Relaxed structures from a DFT study of interstitial H near the interface of pseudomorphic In0.5Ga0.5P on GaAs(001)

They can include metastable forms and reference structures, such as a clean host or a free molecule. Learned potentials proposed many of the starting structures, and made any amorphous part.

A periodic cell (As96Ga152HIn40P96, charge +1), relaxed in HSE06:
385
Lattice="11.3359 11.3359 0 -11.3359 11.3359 0 0 0 33.8213" pbc="T T T"
Ga 0 0.001 0.64
Ga -2.834 2.834 0.607
Ga 2.833 2.835 0.609
Ga -5.667 5.668 0.638
Ga -0.001 5.668 0.64
Ga 5.667 5.669 0.641
Ga -8.502 8.502 0.608
Ga -2.834 8.502 0.608
Ga 2.834 8.502 0.608
Ga 8.501 8.502 0.607
Ga -5.668 11.336 0.641
Ga 0 11.336 0.641
Ga 5.667 11.336 0.639
Ga -2.834 14.17 0.609
Ga 2.834 14.169 0.606
Ga 0 17.004 0.641
As 1.406 1.438 2.044
As -1.407 4.23 2.043
As -4.261 7.105 2.043
As 1.406 7.106 2.044
As 7.074 7.106 2.044
As -7.074 9.897 2.045
As -1.405 9.897 2.043
As 4.262 9.898 2.043
As -4.262 12.774 2.045
As 1.407 12.774 2.043
As 7.074 12.774 2.042
As -7.074 15.566 2.045
As -1.406 15.565 2.045
As 4.264 15.563 2.039
As 1.407 18.442 2.044
As -1.406 21.234 2.042
Ga -2.834 5.667 3.436
Ga 2.834 5.668 3.436
Ga -8.503 11.335 3.436
Ga -2.832 11.334 3.436
Ga 2.834 11.336 3.436
Ga 8.502 11.336 3.434
Ga -2.833 17.004 3.436
Ga 2.838 17.001 3.43
Ga -0.001 2.834 3.478
Ga -5.667 8.5 3.477
Ga 0 8.502 3.479
Ga 5.668 8.503 3.478
Ga -5.668 14.17 3.479
Ga 0.002 14.169 3.477
Ga 5.668 14.169 3.476
Ga 0 19.838 3.476
As -4.247 4.258 4.876
As 1.422 4.259 4.877
As -1.422 7.077 4.878
As 4.246 7.077 4.877
As -9.914 9.926 4.877
As -4.243 9.924 4.876
As 1.422 9.927 4.878
As 7.09 9.928 4.876
As -7.089 12.743 4.878
As -1.419 12.742 4.876
As 4.247 12.745 4.876
As 9.913 12.745 4.876
As -4.244 15.594 4.878
As 1.428 15.593 4.873
As -1.421 18.413 4.877
As 4.248 18.407 4.873
Ga 2.832 2.831 6.288
Ga -5.667 5.665 6.295
Ga -0.001 5.666 6.294
Ga 5.671 5.67 6.292
Ga -2.833 8.5 6.293
Ga 2.836 8.503 6.29
Ga 8.503 8.504 6.289
Ga -5.666 11.331 6.29
Ga 0.002 11.335 6.297
Ga 5.669 11.338 6.293
Ga 11.334 11.335 6.293
Ga -2.829 14.168 6.287
Ga 2.837 14.169 6.291
Ga 8.5 14.169 6.289
Ga 0.01 17.006 6.286
Ga 2.832 19.828 6.283
As 1.416 1.416 7.713
As -1.419 4.249 7.712
As -4.25 7.083 7.715
As 1.417 7.086 7.713
As 7.087 7.087 7.713
As -7.079 9.901 7.7
As -1.414 9.915 7.717
As 4.252 9.92 7.712
As 9.919 9.918 7.715
As -4.244 12.747 7.708
As 1.42 12.753 7.715
As 7.083 12.756 7.715
As -7.082 15.584 7.71
As -1.4 15.581 7.7
As 4.251 15.586 7.715
As 1.417 18.422 7.716
Ga -0.008 2.829 9.125
Ga -2.835 5.665 9.132
Ga 2.836 5.666 9.121
Ga -5.668 8.495 9.13
Ga 0.003 8.499 9.133
Ga 5.673 8.511 9.125
Ga -8.506 11.308 9.105
Ga -2.83 11.333 9.133
Ga 2.838 11.338 9.132
Ga 8.501 11.337 9.128
Ga -5.662 14.164 9.113
Ga 0.008 14.171 9.13
Ga 5.666 14.172 9.13
Ga -2.805 17.008 9.105
Ga 2.834 17.004 9.132
Ga 0 19.838 9.131
As 1.412 4.253 10.546
As 4.248 7.091 10.546
As -4.247 9.908 10.55
As -7.069 12.713 10.514
As -1.407 12.75 10.55
As -4.209 15.57 10.514
As -1.419 1.419 10.554
As -7.085 7.086 10.555
As -1.414 7.084 10.555
As 1.419 9.915 10.555
As 7.084 9.92 10.554
As 4.25 12.759 10.554
As 1.417 15.587 10.555
As 7.08 15.587 10.554
As -1.414 18.423 10.554
As 1.417 21.252 10.554
Ga -8.545 14.083 11.887
Ga -5.58 17.047 11.884
Ga -0.023 5.645 11.971
Ga -2.837 8.494 11.977
Ga 2.857 8.526 11.975
Ga 8.507 8.509 11.97
Ga -5.664 11.315 11.97
Ga 0.008 11.34 11.974
Ga 5.672 11.347 11.965
Ga 11.329 11.331 11.966
Ga -2.813 14.167 11.973
Ga 2.835 14.174 11.977
Ga 8.491 14.166 11.968
Ga 0.004 17.006 11.971
Ga 5.664 17.004 11.973
Ga 2.832 19.834 11.974
As -6.868 15.373 13.164
As -1.444 4.261 13.397
As -4.252 7.079 13.397
As 1.373 7.127 13.372
As -7.091 9.922 13.396
As -1.432 9.938 13.387
As 4.244 9.95 13.398
As 9.915 9.926 13.397
As -9.919 12.738 13.399
As -4.215 12.714 13.382
As 7.088 12.747 13.398
As 1.421 12.751 13.397
As -1.417 15.597 13.396
As 4.244 15.597 13.397
As -4.24 18.418 13.4
As 1.423 18.412 13.396
H 3.584 4.929 14.041
Ga -0.025 2.833 14.773
Ga -2.849 5.675 14.845
Ga -5.671 8.502 14.801
Ga -0.039 8.542 14.813
Ga 5.669 8.527 14.774
Ga -8.502 11.326 14.836
Ga 8.501 11.337 14.834
Ga 2.827 11.351 14.846
Ga -5.591 14.094 14.841
Ga 0.001 14.173 14.801
Ga 5.665 14.173 14.795
Ga -2.824 17.005 14.836
Ga 2.834 17.004 14.839
Ga 0.002 19.836 14.793
Ga -2.824 11.327 14.852
Ga 2.514 5.987 15.165
As -1.406 1.439 16.235
As -7.075 7.105 16.236
As -1.421 7.114 16.242
As -4.268 9.901 16.239
As 1.399 9.913 16.243
As 7.074 9.898 16.235
As -7.084 12.77 16.24
As -1.409 12.781 16.239
As 4.261 12.78 16.238
As -4.257 15.575 16.24
As 1.407 15.568 16.236
As 7.069 15.567 16.238
As -1.403 18.442 16.235
As 1.406 21.231 16.235
As 1.346 4.205 16.292
As 4.286 7.169 16.294
Ga -5.672 5.67 17.645
Ga -11.334 11.334 17.637
Ga 5.667 11.342 17.639
Ga 0.002 17.003 17.642
Ga -0.05 5.686 17.69
Ga -8.501 8.5 17.674
Ga -2.846 8.51 17.686
Ga 2.817 8.554 17.725
Ga -5.67 11.334 17.653
Ga -0.008 11.349 17.654
Ga -8.485 14.17 17.7
Ga -2.832 14.172 17.686
Ga 2.832 14.174 17.677
Ga 8.496 14.171 17.671
Ga -5.669 16.988 17.666
Ga -2.831 19.837 17.67
P -1.495 4.329 18.992
P 4.191 4.338 18.986
P -4.2 7.003 18.973
P 1.465 7.011 18.981
P -7.145 10.002 18.971
P -1.479 10.008 18.973
P 4.2 10.026 18.992
P 9.863 10.002 18.964
P -9.863 12.67 18.968
P -4.197 12.672 18.971
P 1.472 12.676 18.974
P 7.142 12.67 18.967
P -1.473 15.674 18.971
P 4.193 15.672 18.97
P -4.195 18.339 18.967
P 1.473 18.338 18.968
In 0.001 2.833 20.384
Ga -2.85 5.673 20.425
Ga 2.826 5.677 20.424
In -5.671 8.503 20.384
In -0.011 8.513 20.392
In 5.669 8.502 20.383
Ga -8.503 11.335 20.413
Ga -2.837 11.339 20.416
Ga 8.503 11.335 20.406
Ga 2.828 11.353 20.426
In -5.665 14.166 20.391
In -0.002 14.174 20.384
In 5.667 14.171 20.377
Ga -2.834 17.005 20.413
Ga 2.833 17.005 20.411
In 0.001 19.838 20.376
P -4.134 4.231 21.813
P 1.539 4.234 21.81
P -1.548 7.106 21.812
P 4.125 7.108 21.81
P -9.795 9.9 21.805
P -4.128 9.902 21.809
P 1.54 9.906 21.812
P 7.213 9.901 21.804
P -7.213 12.771 21.809
P -1.544 12.774 21.808
P 4.127 12.779 21.813
P 9.793 12.769 21.804
P -4.125 15.571 21.809
P 1.543 15.571 21.808
P -1.542 18.441 21.805
P 4.123 18.44 21.807
In -0.001 -0.001 23.207
Ga -2.835 2.833 23.241
Ga 2.833 2.835 23.245
In -0.004 5.67 23.211
In 5.667 5.669 23.21
Ga -8.502 8.502 23.242
Ga -2.838 8.505 23.247
Ga 2.831 8.506 23.245
Ga 8.504 8.502 23.241
In -5.67 11.336 23.211
In -0.004 11.34 23.213
In 5.669 11.335 23.206
Ga -2.834 14.171 23.245
Ga 2.833 14.175 23.246
In 0 17.005 23.208
In 5.662 17.005 23.212
P -1.531 4.255 24.638
P 4.138 4.257 24.64
P -4.141 7.08 24.64
P 1.528 7.081 24.639
P -7.199 9.924 24.64
P -1.532 9.926 24.642
P 4.139 9.926 24.639
P 9.808 9.923 24.638
P -9.808 12.747 24.638
P -4.14 12.749 24.64
P 7.199 12.746 24.637
P 1.529 12.75 24.64
P -1.529 15.593 24.64
P 4.136 15.593 24.644
P -4.138 18.417 24.638
P 1.529 18.416 24.639
In -0.001 2.834 26.057
Ga -2.836 5.668 26.056
Ga 2.833 5.669 26.058
In -5.67 8.502 26.059
In -0.002 8.503 26.058
In 5.668 8.502 26.057
Ga -8.503 11.336 26.057
Ga -2.836 11.338 26.059
Ga 2.834 11.337 26.057
Ga 8.503 11.335 26.055
In -5.669 14.171 26.059
In -0.001 14.171 26.059
In 5.668 14.168 26.056
Ga -2.834 17.004 26.057
Ga 2.832 17.005 26.06
In 0.001 19.837 26.058
P -4.139 4.256 27.47
P 1.528 4.257 27.47
P -1.531 7.079 27.47
P 4.138 7.08 27.471
P -9.807 9.925 27.471
P -4.141 9.926 27.472
P 1.529 9.926 27.471
P 7.198 9.924 27.47
P -7.199 12.748 27.471
P -1.531 12.749 27.472
P 4.138 12.747 27.471
P 9.807 12.746 27.47
P -4.139 15.594 27.471
P 1.528 15.594 27.473
P -1.529 18.415 27.471
P 4.138 18.416 27.473
In 0 0 28.906
Ga -2.834 2.833 28.869
Ga 2.833 2.835 28.871
In -5.668 5.667 28.906
In -0.001 5.669 28.905
In 5.667 5.669 28.906
Ga -8.502 8.503 28.872
Ga -2.835 8.502 28.871
Ga 2.833 8.503 28.87
Ga 8.502 8.502 28.87
In -5.669 11.337 28.907
In -0.001 11.336 28.906
In 5.668 11.335 28.905
Ga -2.835 14.171 28.872
Ga 2.834 14.17 28.871
In -0.001 17.004 28.908
P -1.543 4.231 30.3
P 4.125 4.232 30.302
P -4.126 7.104 30.302
P 1.542 7.105 30.301
P -7.211 9.901 30.303
P -1.544 9.9 30.302
P 4.125 9.9 30.301
P 9.794 9.899 30.302
P -9.794 12.772 30.302
P -4.127 12.773 30.303
P 1.542 12.772 30.302
P 7.21 12.771 30.3
P -1.544 15.568 30.304
P 4.125 15.568 30.302
P -4.126 18.44 30.302
P 1.542 18.44 30.303
In 0 2.835 31.731
Ga -2.834 5.668 31.697
Ga 2.833 5.669 31.699
In -5.668 8.502 31.731
In -0.001 8.502 31.731
In 5.667 8.502 31.731
Ga -8.502 11.337 31.7
Ga -2.835 11.336 31.7
Ga 2.833 11.336 31.698
Ga 8.502 11.336 31.698
In -5.669 14.171 31.732
In -0.001 14.17 31.732
In 5.668 14.169 31.73
Ga -2.835 17.005 31.7
Ga 2.834 17.004 31.699
In 0 19.838 31.732
P -4.194 4.334 33.134
P 1.473 4.335 33.136
P -1.474 7.001 33.136
P 4.194 7.002 33.136
P -9.863 10.003 33.137
P -4.195 10.003 33.137
P 1.473 10.003 33.136
P 7.141 10.003 33.135
P -7.142 12.67 33.138
P -1.474 12.669 33.138
P 4.194 12.668 33.135
P 9.862 12.669 33.135
P -4.195 15.671 33.138
P 1.473 15.671 33.136
P -1.474 18.337 33.137
P 4.194 18.338 33.136

A periodic cell (As96Ga152HIn40P96, net moment 1 μB), relaxed in HSE06:
385
Lattice="11.3359 11.3359 0 -11.3359 11.3359 0 0 0 33.8213" pbc="T T T"
Ga -2.831 2.833 0.608
Ga -5.662 5.665 0.636
Ga 0.002 5.666 0.642
Ga -8.5 8.501 0.608
Ga -2.831 8.499 0.607
Ga 2.836 8.5 0.609
Ga -11.334 11.335 0.641
Ga -5.666 11.334 0.642
Ga 0.003 11.333 0.64
Ga 5.669 11.333 0.64
Ga -8.5 14.169 0.611
Ga -2.832 14.168 0.61
Ga 2.837 14.164 0.604
Ga -5.667 17.002 0.643
Ga 0.001 17.002 0.641
Ga -2.833 19.836 0.609
As 1.409 1.435 2.045
As -1.403 4.226 2.044
As -4.257 7.101 2.041
As 1.41 7.102 2.045
As 7.077 7.104 2.045
As -7.071 9.894 2.044
As -1.4 9.892 2.041
As 4.265 9.894 2.044
As -4.258 12.77 2.045
As 1.411 12.769 2.041
As 7.077 12.771 2.04
As -7.071 15.563 2.046
As -1.403 15.562 2.044
As 4.271 15.557 2.033
As 1.41 18.439 2.042
As -1.404 21.231 2.041
Ga -2.83 5.664 3.439
Ga 2.838 5.664 3.441
Ga -8.499 11.332 3.439
Ga -2.827 11.329 3.435
Ga 2.838 11.332 3.439
Ga 8.505 11.333 3.435
Ga -2.83 17.001 3.439
Ga 2.845 16.993 3.422
Ga 0.003 2.831 3.482
Ga -5.663 8.496 3.477
Ga 0.004 8.497 3.481
Ga 5.671 8.499 3.482
Ga -5.664 14.166 3.482
Ga 0.006 14.165 3.477
Ga 5.673 14.165 3.478
Ga 0.002 19.835 3.477
As -4.241 4.252 4.877
As 1.427 4.254 4.88
As -1.416 7.071 4.879
As 4.251 7.072 4.88
As -9.912 9.921 4.877
As -4.237 9.918 4.873
As 1.428 9.921 4.879
As 7.095 9.925 4.876
As -7.085 12.739 4.879
As -1.413 12.736 4.873
As 4.253 12.74 4.877
As 9.916 12.74 4.876
As -4.24 15.59 4.879
As 1.439 15.588 4.865
As -1.416 18.411 4.877
As 4.253 18.396 4.865
Ga 0.006 5.662 6.3
Ga -2.827 8.495 6.295
Ga 2.84 8.496 6.297
Ga -5.659 11.325 6.29
Ga 0.007 11.329 6.299
Ga 5.674 11.333 6.299
Ga -8.498 14.162 6.296
Ga -2.823 14.161 6.287
Ga 2.842 14.165 6.293
Ga 8.505 14.164 6.295
Ga -5.661 17 6.3
Ga 0.023 17.001 6.279
Ga 5.673 16.996 6.297
Ga -2.83 19.837 6.293
Ga 2.837 19.815 6.275
Ga 0.001 22.668 6.297
As -1.412 4.242 7.715
As -4.243 7.075 7.714
As 1.423 7.079 7.718
As -7.072 9.881 7.684
As -1.407 9.908 7.717
As 4.259 9.912 7.715
As -9.917 12.745 7.714
As -4.239 12.742 7.706
As 1.428 12.746 7.714
As 7.087 12.751 7.719
As -7.077 15.578 7.716
As -1.38 15.573 7.684
As 4.255 15.582 7.717
As -4.242 18.42 7.714
As 1.42 18.419 7.714
As -1.414 21.25 7.718
Ga 0.004 2.829 9.136
Ga -2.827 5.66 9.137
Ga 2.843 5.659 9.135
Ga -5.662 8.489 9.13
Ga 0.008 8.494 9.139
Ga 5.672 8.498 9.136
Ga -8.495 11.286 9.089
Ga -2.826 11.327 9.133
Ga 2.842 11.329 9.137
Ga 8.505 11.332 9.138
Ga -5.655 14.157 9.124
Ga 0.013 14.164 9.13
Ga 5.671 14.167 9.138
Ga -2.784 16.997 9.088
Ga 2.837 17.001 9.135
Ga 0.002 19.835 9.138
As -4.243 9.903 10.548
As -7.072 12.686 10.489
As -1.402 12.746 10.548
As -4.182 15.573 10.489
As -1.415 1.418 10.559
As -4.25 4.248 10.558
As 1.419 4.248 10.559
As -7.082 7.084 10.555
As -1.407 7.076 10.558
As 4.253 7.083 10.559
As -9.917 9.915 10.552
As 1.427 9.908 10.558
As 7.085 9.915 10.559
As 4.253 12.753 10.558
As 1.419 15.583 10.555
As -1.415 18.42 10.553
Ga -8.513 14.072 11.88
Ga -5.57 17.014 11.877
Ga 0.002 0 11.977
Ga -5.667 5.667 11.976
Ga 0.002 5.664 11.992
Ga -8.502 8.501 11.975
Ga -2.828 8.493 11.976
Ga 2.838 8.5 11.996
Ga 8.501 8.5 11.98
Ga -5.659 11.321 11.965
Ga 0.009 11.33 11.973
Ga 5.67 11.337 11.976
Ga -2.819 14.161 11.969
Ga 2.834 14.169 11.98
Ga 8.501 14.168 11.98
Ga 0.001 17.004 11.972
As -6.757 15.261 13.046
As -1.431 4.263 13.402
As -4.248 7.079 13.398
As 1.377 7.122 13.411
As -7.089 9.927 13.393
As -1.421 9.925 13.39
As 4.242 9.936 13.402
As 9.913 9.927 13.396
As -4.192 12.691 13.384
As 1.42 12.747 13.398
As 7.089 12.747 13.4
As -9.914 12.752 13.401
As -1.422 15.594 13.394
As 4.245 15.596 13.397
As -4.254 18.413 13.401
As 1.421 18.414 13.395
H 3.617 4.901 14.099
Ga -0.006 2.85 14.801
Ga -2.84 5.676 14.847
Ga -5.669 8.505 14.798
Ga -0.026 8.528 14.809
Ga 5.652 8.51 14.802
Ga -8.501 11.337 14.833
Ga -2.809 11.311 14.841
Ga 2.826 11.342 14.847
Ga 8.501 11.338 14.84
Ga -5.584 14.086 14.802
Ga -0.004 14.171 14.798
Ga 5.665 14.173 14.798
Ga -2.835 17.003 14.833
Ga 2.832 17.006 14.837
Ga -0.001 19.839 14.794
Ga 2.65 5.856 15.057
As -1.41 1.444 16.235
As -7.078 7.11 16.234
As -1.422 7.118 16.247
As -4.269 9.904 16.238
As 1.395 9.913 16.249
As 7.068 9.902 16.236
As -7.086 12.788 16.231
As -1.413 12.781 16.238
As 4.257 12.781 16.238
As -4.276 15.578 16.231
As 1.402 15.569 16.234
As 7.068 15.571 16.238
As -1.411 18.445 16.232
As 1.403 21.239 16.232
As 1.33 4.241 16.311
As 4.25 7.186 16.314
Ga -0.003 0.005 17.637
Ga -5.675 5.674 17.642
Ga 5.649 5.678 17.647
Ga -5.68 11.346 17.638
Ga 5.663 11.345 17.644
Ga -0.009 11.353 17.649
Ga -0.005 17.008 17.637
Ga 2.824 2.852 17.68
Ga -0.056 5.685 17.694
Ga -8.506 8.507 17.669
Ga -2.85 8.511 17.682
Ga 8.497 8.506 17.669
Ga 2.819 8.561 17.73
Ga -2.844 14.182 17.67
Ga 2.828 14.177 17.674
Ga 8.494 14.176 17.676
P -1.514 4.339 19.003
P 4.184 4.345 18.976
P -4.208 7.007 18.977
P 1.457 7.019 18.983
P -7.15 10.01 18.966
P -1.484 10.013 18.972
P 4.192 10.045 19.005
P 9.858 10.008 18.965
P -9.868 12.675 18.967
P -4.204 12.679 18.965
P 1.467 12.683 18.977
P 7.136 12.676 18.971
P -1.481 15.679 18.966
P 4.188 15.677 18.969
P -4.2 18.343 18.967
P 1.468 18.343 18.965
In -0.008 2.839 20.376
Ga -2.864 5.676 20.432
Ga 2.821 5.681 20.412
In -5.679 8.512 20.377
In -0.015 8.518 20.389
In 5.663 8.51 20.376
Ga -8.51 11.341 20.406
Ga -2.844 11.346 20.407
Ga 8.498 11.341 20.407
Ga 2.826 11.367 20.432
In -5.675 14.177 20.375
In -0.009 14.182 20.377
In 5.661 14.178 20.377
Ga -2.839 17.012 20.407
Ga 2.827 17.011 20.407
In -0.005 19.843 20.372
P -4.146 4.236 21.823
P 1.534 4.238 21.806
P -1.556 7.113 21.814
P 4.119 7.113 21.806
P -9.801 9.905 21.805
P -4.134 9.908 21.806
P 1.534 9.914 21.813
P 7.207 9.906 21.807
P -7.218 12.778 21.804
P -1.551 12.781 21.805
P 4.122 12.793 21.823
P 9.787 12.776 21.807
P -4.131 15.575 21.804
P 1.535 15.577 21.808
P -1.547 18.447 21.804
P 4.116 18.447 21.807
In -0.006 0.005 23.204
Ga 2.828 2.84 23.237
In -0.009 5.675 23.204
In 5.662 5.675 23.202
Ga -8.51 8.508 23.239
Ga -2.844 8.511 23.243
Ga 2.827 8.511 23.239
Ga 8.498 8.508 23.238
In -5.676 11.343 23.204
In -0.01 11.348 23.208
In 5.664 11.342 23.205
Ga -2.841 14.177 23.238
Ga 2.826 14.186 23.249
Ga 8.495 14.174 23.242
In -0.007 17.013 23.205
In 5.652 17.014 23.214
P -1.535 4.261 24.639
P 4.134 4.261 24.635
P -4.146 7.086 24.642
P 1.524 7.085 24.637
P -7.203 9.93 24.638
P -1.537 9.932 24.64
P 4.134 9.93 24.638
P 9.803 9.929 24.639
P -9.811 12.752 24.637
P -4.144 12.753 24.637
P 1.523 12.756 24.642
P 7.193 12.751 24.642
P -1.535 15.598 24.638
P -4.143 18.42 24.637
P 1.524 18.421 24.641
P 4.129 15.603 24.65
In -0.004 2.838 26.053
Ga -2.839 5.673 26.054
Ga 2.83 5.672 26.052
In -5.675 8.509 26.057
In -0.005 8.507 26.053
In 5.664 8.507 26.053
Ga -8.507 11.341 26.054
Ga -2.84 11.342 26.056
Ga 2.829 11.341 26.054
Ga 8.499 11.339 26.056
In -5.673 14.176 26.053
In -0.006 14.177 26.057
In 5.663 14.175 26.056
Ga -2.839 17.009 26.054
Ga 2.826 17.012 26.062
In -0.005 19.843 26.056
P -4.141 4.26 27.471
P 1.528 4.259 27.468
P -1.532 7.083 27.469
P 4.136 7.082 27.468
P -9.809 9.928 27.471
P -4.142 9.929 27.472
P 1.526 9.927 27.469
P 7.195 9.926 27.471
P 9.805 12.75 27.47
P -7.2 12.751 27.469
P -1.534 12.751 27.471
P 4.135 12.75 27.471
P -4.142 15.596 27.47
P 1.524 15.597 27.475
P -1.533 18.418 27.471
P 4.135 18.421 27.474
In -0.002 0.003 28.905
Ga -2.836 2.836 28.868
Ga 2.832 2.837 28.869
In -5.67 5.671 28.905
In -0.001 5.671 28.902
In 5.665 5.671 28.904
Ga -8.505 8.506 28.872
Ga -2.836 8.505 28.869
Ga 2.832 8.503 28.867
Ga 8.499 8.504 28.87
In -5.671 11.34 28.905
In -0.003 11.338 28.903
In 5.666 11.338 28.904
Ga -2.838 14.173 28.87
Ga 2.831 14.172 28.87
In -0.005 17.008 28.908
P -1.541 4.232 30.299
P 4.125 4.233 30.301
P -4.126 7.105 30.301
P 1.542 7.104 30.3
P -7.211 9.902 30.303
P -1.543 9.901 30.301
P 4.125 9.899 30.299
P 9.793 9.9 30.301
P -9.793 12.774 30.302
P -4.127 12.773 30.303
P 1.541 12.772 30.301
P 7.21 12.772 30.3
P -1.545 15.568 30.303
P 4.125 15.569 30.301
P -4.127 18.44 30.302
P 1.541 18.442 30.303
In 0 2.835 31.731
Ga -2.832 5.668 31.696
Ga 2.834 5.668 31.698
In -5.668 8.503 31.731
In 0 8.502 31.73
In 5.667 8.502 31.731
Ga -8.502 11.338 31.7
Ga -2.834 11.336 31.699
Ga 2.834 11.334 31.696
Ga 8.502 11.336 31.698
In -5.669 14.171 31.732
In -0.001 14.17 31.731
In 5.668 14.17 31.729
Ga -2.836 17.004 31.7
Ga 2.834 17.004 31.699
In -0.001 19.839 31.733
P -4.19 4.333 33.132
P 1.476 4.333 33.137
P -1.471 6.999 33.134
P 4.196 6.999 33.136
P -9.861 10.002 33.136
P -4.193 10.001 33.137
P 1.476 10 33.135
P 7.143 10.001 33.135
P -7.14 12.668 33.138
P -1.472 12.667 33.137
P 4.196 12.665 33.132
P 9.864 12.668 33.135
P -4.194 15.669 33.138
P 1.475 15.669 33.135
P -1.473 18.336 33.136
P 4.196 18.336 33.135
